Simulation summary

SiGe (F-43m) at a substitutional Ga doping level of 8.7×10²⁰ cm⁻³ (Si-site dopant fraction x = 3.7%), chemically ordered alloy, periodic neutral impurities, r2SCAN lattice of the undoped host, spin-orbit coupling neglected / TASK on r2SCAN geometries (remark: not checked against measurements) / CBM-referenced L-valley energy of the dopant-free host 0.541 eV / Δ(EL − Ec) of the L conduction valley on doping -0.002 eV
2H-tungsten(IV) sulfide, gadolinium-for-tungsten substitution (Gd_W) / DD-RSH-CAM (remark: a charge may not be stable; this method missed its lab check) / lowest stable net charge -3 e
CH3NC(CH3)NC* → CH2NC(CH3)NC* + H* on Ru(0001) / harmonic transition-state theory on rev-vdW-DF2 (remark: this method missed its lab check on barriers) / 200 °C forward rate constant, log10(k/s⁻¹) 10.1 / 300 °C forward rate constant, log10(k/s⁻¹) 10.6 / 400 °C forward rate constant, log10(k/s⁻¹) 10.9 / log10 of the reverse rate constant in s⁻¹ at 300 °C, per site at unit coverages 6.5
the gas-phase dissociative ionization e⁻ + RuOF → RuF⁺ + O + 2 e⁻ / r2SCAN-D4//ωB97X-D3(BJ) (remark: not checked against measurements; a ground state's spin is unsure) / reaction threshold energy from thermochemistry at 0 K 13.52 eV
the transition state of the gas-phase reaction WF6 + SiH(OSiH3)3 → WHF5 + SiF(OSiH3)3, singlet path; second reactant: a molecular model of a hydride; surface modeled: silica / ωB97X-D3(BJ) / r(W–F) for the bond being broken 2.07 Å / MBO of the breaking W–F bond 0.52 / r(Si–H) for the bond being broken 1.64 Å / MBO of the breaking Si–H bond 0.42 / length of the forming W–H bond 1.81 Å / Mayer bond order of the developing tungsten–hydrogen bond 0.51
amorphous InGaZnO4, Zn atom (bonded to 4 O; 3.15 Å from the defect) at interstitial H (charge -1; as H on metal; nearest metals Zn at 1.7 Å, Zn at 1.8 Å, Ga at 3.0 Å, Ga at 3.0 Å and Zn at 3.2 Å) / r2SCAN (remark: not checked against measurements; a learned potential made the glass; usually not the lowest form at this charge; without the cell's charged background, about 0.2 eV higher per unit of positive charge; with the core hole its sign may differ) / initial-state Zn 1s core-level binding energy shift relative to the Zn average in the defect-free film 0.03 eV / initial-state Zn 1s core-level binding energy shift relative to the same atom in the defect-free structure 0.02 eV
slab model of the orthorhombic Pca21 HfO2 (111) surface (free-standing, 2 cation layers), polar axis: c, cell area: 45 Å², adsorbed H2O: 4 per face, H⁺ moved from positive to negative face: 1 / r2SCAN+rVV10 (remark: not checked against measurements) / mean cation q_Bader (cation layer 1 from the +P face) 2.66 e / mean cation q_Bader (cation layer 2 from the +P face) 2.66 e
reaction CHFBr2(g) → CHBr2(g) + F(g) / PBE0-D3(BJ)//ωB97X-D3(BJ) (remark: not checked against measurements) / bond dissociation energy (BDE) at 0 K 4.47 eV
solid Al(C7H19Si2)2(C5H11Si) (C7H19Si2 has SMILES C[Si](C)(C)[CH-][Si](C)(C)C, C5H11Si has SMILES [CH-]=C[Si](C)(C)C), crystalline molecular solid, P-1 symmetry, primitive-cell Z = 2 / rev-vdW-DF2 / mean distance between bonded aluminum and carbon atoms 1.962 Å / closest approach of carbon and hydrogen atoms in different molecules 2.82 Å / smallest intermolecular H–H separation 2.27 Å / closest approach of silicon and hydrogen atoms in different molecules 3.45 Å
Si(111):H with one H per top Si, etch step (*Si)SiH2(OH) → *Si(OH) + SiH2(g) (SiH2 leaving), 1.15 nm² surface cell / r2SCAN+rVV10 (remark: a structure isn't fully relaxed) / equilibrium length of the newly formed Si-O bond in the optimized product structure 1.66 Å
dissociative attachment process e + CH2FCF2 → F⁻ + CH2FCF in the gas phase, parent molecule: 1,1,2-trifluoroethyl radical / PBE0-D3(BJ)//ωB97X-D3(BJ) (remark: not checked against measurements) / reaction threshold energy from thermochemistry at 0 K 1.57 eV
palladium triphosphide (PdP3) in Im-3, crystal structure from r2SCAN / PBEsol / areal ballistic conductance for transport normal to the (001) plane 0.315 ×10¹⁵ S/m² / areal ballistic conductance for transport normal to the (110) plane 0.317 ×10¹⁵ S/m² / areal ballistic conductance for transport normal to the (111) plane 0.318 ×10¹⁵ S/m²
pair of neutral He and Sr atoms in vacuum, lowest-lying state found, central collision (b = 0), energy in the centre-of-mass frame / scalar-relativistic CCSD(T) (remark: not checked against measurements) / minimum interatomic separation R_min in a collision at 1000 eV 0.2491 Å / minimum interatomic separation R_min in a collision at 3000 eV 0.1414 Å
cluster of 4 In atoms on a MoS2 monolayer, non-reacted adsorption configuration / r2SCAN+rVV10 (remark: this method missed its lab check; a larger cell may hold a lower, longer shape) / energy of the heaped or upright form less the flat-lying form 0.75 eV
amorphous indium gallium oxide with an atomic In:Ga ratio of 3:1, O atom (bonded to 3 In and 1 Ga; 3.63 Å from the defect) at interstitial H (charge +1; as a hydroxyl; nearest metals In at 2.7 Å, In at 2.8 Å, In at 2.8 Å, In at 3.0 Å and In at 3.0 Å) / r2SCAN (remark: not checked against measurements; a learned potential made the glass; includes a lasting rearrangement of the glass; without the cell's charged background, about 0.2 eV higher per unit of positive charge; with the core hole its sign may differ) / initial-state O 1s core-level binding energy shift relative to the O average in the defect-free film 0.15 eV / initial-state O 1s core-level binding energy shift relative to the same atom in the defect-free structure 0.28 eV
a-InGaZnO (In:Ga:Zn = 2:1:3), Zn atom (bonded to 5 O; 3.63 Å from the defect) at an O vacancy (charge +2; the missing O was bonded to 1 In, 1 Ga and 2 Zn; nearest metals Zn at 2.1 Å, Zn at 2.1 Å, In at 2.4 Å, Ga at 2.6 Å and In at 3.0 Å) / LAK on r2SCAN geometries (remark: such values missed their lab check; a learned potential made the glass) / ⁶⁷Zn quadrupolar coupling constant C_Q 14.4 MHz
gaseous NbCl5⁺, doublet, cation of: niobium pentachloride / ωB97X-D3(BJ) / shortest central atom–ligand distance d(Nb–Cl) 2.182 Å / longest center-to-ligand Nb–Cl distance 2.415 Å / smallest Cl–Nb–Cl bond angle 63 deg / ∠(Cl–Nb–Cl)_max 149 deg
a-InGaZnO (In:Ga:Zn = 2:3:1), O atom (bonded to 1 In and 2 Ga; 3.28 Å from the defect) at interstitial H (charge +1; as a hydroxyl; nearest metals Ga at 2.4 Å, Ga at 2.5 Å, Ga at 2.8 Å, Ga at 2.8 Å and In at 3.2 Å) / r2SCAN (remark: such values missed their lab check; a learned potential made the glass) / ¹⁷O quadrupolar coupling constant C_Q 5.06 MHz / η (EFG) 0.45
clean (001)-oriented C54 TiSi2 surface, surface Ti atom (bonded to 2 H and 7 Si; level with the adsorbate-free surface's top heavy atom) beside intact adsorbed trisilylamine, areal coverage of 0.64 per square nanometer / RPBE ΔSCF on r2SCAN+rVV10 geometries (remark: its lab check passed, but had no case like this; the thin slab distorts; the surface is metastable, as it has a lower form; its calibration, in a metal, may not carry over; at best metastable, as a reacted form is lower; a bond of the surface opens) / Ti 2p3/2 binding energy (referenced to the Fermi level, calibrated to one measured line) 453.96 eV
Ni segregant at the Ti-terminated Mo(110)/TiN(111) coincidence interface, most stable site, solute coverage 1 atom per 0.98 nm², 14:13 coincidence cell, 0.8° rotation, TiN strained 0.2% and -2.7% / r2SCAN (remark: an idealized interface, with no sites tried inside the TiN) / d_min(Ni-Mo) at the Ni solute 2.66 Å / d_min(Ni-Ti) at the Ni solute 2.69 Å / d_min(Ni-N) at the Ni solute 3.56 Å / Bader charge on the Ni solute atom -0.73 e / m_Hirshfeld of the Ni solute 0.00 μB / site volume of the Ni solute from Voronoi tessellation 15.9 Å^3
one Co atom on free-standing graphene with a Stone-Wales defect, where it lands / r2SCAN+rVV10 / atoms-in-molecules (AIM) charge on Co 0.67 e / Hirshfeld-partitioned spin magnetization on Co 1.18 μB / total spin moment of the cell 1 μB / shortest Co-C distance 1.85 Å
amorphous SiO2 surface at a coverage of 4.1 OH per nm², Hf atom (in C12H33HfN4; bonded to 4 N, and to 2 O of the surface) of reacted Hf(NEtMe)4 (turned into C12H33HfN4 (with H from the slab, on O)), areal coverage of 0.69 per square nanometer / r2SCAN ΔSCF on r2SCAN+rVV10 geometries (remark: not checked against measurements; one small patch, and a learned potential made the glass; the surface is metastable, as it has a lower form; other products may be lower; less sure for a transition metal in a compound) / hafnium 4f7/2 photoemission binding-energy shift ΔEb, referenced to Hf bound to 4 N in tetrakis(ethylmethylamino)hafnium gas 0.13 eV / initial-state part of the Hf 4f7/2 shift (relative to Hf bonded to 4 N in gaseous Hf(NEtMe)4) 0.68 eV / final-state (screening) part of the Hf 4f7/2 shift (relative to Hf bonded to 4 N in gaseous Hf(NEtMe)4) -0.55 eV
aqueous [Ba(C6H5O7)(H2O)5]⁻, dodecahedral, singlet, ligand bound by 1 alcohol OH and 2 carboxyl O, protonated at coordinated alcohol O; ligand, in any protonation state: citrate / ωB97M-V/SMD//B3LYP-D4 with 12 explicit outer waters / net intrinsic atomic orbital charge of the outer-sphere water molecules -0.21 e
gas-phase DI process e⁻ + TiF(NH2) → 2e⁻ + TiF⁺ + NH2 / r2SCAN-D4//ωB97X-D3(BJ) (remark: not checked against measurements) / reaction threshold energy from thermochemistry at 0 K 11.08 eV
Heusler GaZrNi2 in Fm-3m, crystal structure from r2SCAN / r2SCAN+SOC (remark: the lattice has imaginary phonons at 295 K in one or more functionals) / ρλ at constant λ 10.1 ×10⁻¹⁶ Ω m²
a-InGaZnO (In:Ga:Zn = 5:1:6), Zn atom (neighbours O at 1.97, 2.02, 2.02 and 2.05 Å; H at 1.78 Å; nearest metal Zn at 2.76 Å; 1.78 Å from the defect) at interstitial H (charge 0; as H on metal; nearest metals Zn at 1.8 Å, Zn at 1.9 Å, In at 2.1 Å, Zn at 2.1 Å and In at 3.2 Å) / r2SCAN (remark: a learned potential made the glass; the structure isn't a minimum in HSE06; this form is never the stable one in HSE06) / s-projected atomic spin population (PAW sphere) -0.006 electrons / on-site p spin magnetisation within the PAW radius -0.003 electrons / l = 2 spin population in the atom's PAW augmentation sphere 0.056 electrons
CCC on tetragonal WSi2(112) with Si termination / optB88-vdW//rev-vdW-DF2 (remark: the same calculation in rev-vdW-DF2 missed its lab check; the surface itself rearranges) / E_f (vs. CH4(g), H2(g)) 5.19 eV
Mo2N in I41/amd, interstitial Co / PBEsol on r2SCAN geometries (remark: not checked against measurements; the host's order may not be its lowest; the perfect host can distort, which makes this less sure; a lower, rearranged form of the interstitial may be missing) / solution energy of Co relative to bulk Co 2.51 eV
a-InGaZnO (In:Ga:Zn = 1:3:2), Ga atom (bonded to 4 O at 1.82 to 1.90 Å), undefected host, quenched structure no. 7 / LAK on r2SCAN geometries (remark: such values missed their lab check; a learned potential made the glass) / nuclear quadrupole coupling constant C_Q of ⁷¹Ga 17.0 MHz
AlCl3 adsorbate on the (110) face of fluorinated rutile GeO2, 5.6 terminal F/nm² and 5.6 bridging F/nm², not dissociated, surface concentration 0.93E14 cm-2 / rev-vdW-DF2//r2SCAN+rVV10 (remark: not checked against measurements; the gap nearly closes, so it's sensitive to the cell and method; depends on the slab's thickness; counts from the monomer, though the vapour can be largely dimers; at best metastable, as a reacted form is lower in r2SCAN+rVV10) / E_slab+ads − E_slab − E_ads,free -0.79 eV
pair of neutral Sb and Au atoms in vacuum, minimum-energy electronic state among those found / scalar-relativistic r2SCAN / E_HOMO at R = 1.5 Å -5.43 eV / E_HOMO at R = 1.6 Å -5.30 eV / E_HOMO at R = 1.8 Å -5.19 eV / E_HOMO at R = 2 Å -5.21 eV / E_HOMO at R = 2.2 Å -5.30 eV / E_HOMO at R = 2.4 Å -5.42 eV
gaseous Ti(NEtMe)(OMe)3 / PBE0-D3(BJ) / permanent electric dipole moment 0.61 D / E_HOMO -6.18 eV / computed ε_LUMO − ε_HOMO 5.61 eV / E_ZPE 616.4 kJ mol⁻¹ / standard-state entropy at 298 K 582 J/(mol K) / harmonic wavenumber of the strongest infrared band 1194 cm^-1